First-principles data

compound  space group  functional  Al 3p electron count per atom (filled states)  DOS-weighted average of E − EF over occupied Al 3p states [eV]
Al4AgLa5  P4/mmm  r2SCAN  1.9  -1.49